Compound & Space group & Case & Method & Remark & Conduction-band effective mass [m₀] \\
\hline
Al1 N5 Sc4 & C2/m, No. 12 & (010)-plane biaxial strain: +3% & DFT-PBE & doubtful: the gap is so narrow that the bands may be inverted & 0.28 \\
Ba2 Ca1 Hf3 O9 & Amm2, No. 38 & - & LAK & - & 0.65 \\
WMo3S6Se2 & Cm & +3% biaxial strain in the (100) plane & DFT-PBE & - & 0.60 \\
Al3 In1 Mg3 O12 Sc2 & Cm, No. 8 & (001) biaxial strain, ε$_{∥}$ = +1.5%, ε$_{⊥}$ = 0 & DFT-PBEsol & - & 0.39 \\
GeSi9 & I-4 & - & DFT-PBEsol & doubtful & 0.26 \\
KLaZr2O6 & Pmma & +1.5% biaxial strain in the (001) plane & DFT-PBE & doubtful & 0.73 \\
Hf2 O8 Sc1 Ta1 & I$\bar{4}$, No. 82 & (001)-plane biaxial strain: +1% & DFT-PBEsol & - & 1.69 \\
Li1 Na1 S2 & P3m1, No. 156 & (0001)-plane biaxial strain: +1.5% & DFT-PBE & - & 0.52 \\
Br1 Mg2 P1 & R3m, No. 160 & - & GLLB-SC & - & 0.29 \\
Ag1 Cd1 O4 V1 & Pnma, No. 62 & - & PBE+U & - & 0.91 \\
Cd1 Pb1 S1 Se1 & R3m, No. 160 & (0001)-plane biaxial strain: +1.5% & LAK & - & 0.27 \\
Bi1 Li1 O3 & R$\bar{3}$c, No. 167 & - & r²SCAN+rVV10 & - & 0.55 \\
Cd2Zn3S3Se2 & R3m & +1.6% biaxial strain in the (0001) plane & DFT (LDA) & - & 0.11 \\
double perovskite Cs$_{2}$AgInF$_{6}$ & Fm$\bar{3}$m, No. 225 & - & DFT-PBE & - & 0.44 \\
Nb1 O5 Ta1 & Pm, No. 6 & - & DFT-PBE & doubtful & 0.72 \\
Hf1 O4 Si1 & Cmmm, No. 65 & - & DFT-PBEsol & - & 0.52 \\
S6 Se1 Zn7 & Imm2, No. 44 & - & DFT-PBEsol & - & 0.16 \\
Ag1 Bi1 Cl1 Sb1 & R3m, No. 160 & 1 GPa & DFT-PBE & doubtful & 0.11 \\
Hf3 O8 Ti1 & C222, No. 21 & (001)-plane biaxial strain: +2% & LDA+U & - & 0.94 \\
O6 S1 Sn3 & - & two-dimensional (2D) nanosheet, in the Pb$_{3}$SO$_{6}$ lattice & DFT-PBEsol & - & 0.55 \\
As2 O1 Si2 & Cmc2$_{1}$, No. 36 & (100)-plane biaxial strain: -1.5% & DFT-PBEsol & - & 0.36 \\
ScPb2SbO6 & P4/mmm & +1.2% biaxial strain in the (100) plane & r²SCAN+rVV10 & - & 0.30 \\
Mo1 O6 W1 & Cmm2, No. 35 & - & DFT-r2SCAN & doubtful & 0.44 \\
Al4 As3 Sb1 & R3m, No. 160 & (10$\bar{1}$0)-plane biaxial strain: +3.6% & DFT-PBE & - & 0.09 \\
O2 Zr1 & P4$_{2}$/nmc, No. 137 & uniaxial [110] strain of +3%, laterally clamped & DFT (LDA) & - & 0.73 \\
C9 Ge5 Si1 Sn3 & P31m, No. 157 & (0001)-plane biaxial strain: -2% & GLLB-SC & - & 0.33 \\
Li7 Na1 O4 & P$\bar{4}$3m, No. 215 & - & DFT-PBE & - & 0.62 \\
Ca2 Nb1 O6 Sc1 & P4/mmm, No. 123 & - & DFT-r2SCAN & doubtful & 0.45 \\
As1 Ga3 In1 P3 & Cm, No. 8 & (001) biaxial strain, ε$_{∥}$ = -3%, ε$_{⊥}$ = 0 & DFT-PBEsol & - & 0.29 \\
rock-salt MgSe & Fm-3m & - & DFT-PBEsol & - & 0.28 \\
Mg4ZnCdO6 & Pm & +1% biaxial strain in the (001) plane & mBJ & - & 0.39 \\
CuSbC2O6 & R-3 & - & PBE+U+D3 & doubtful & 1.59 \\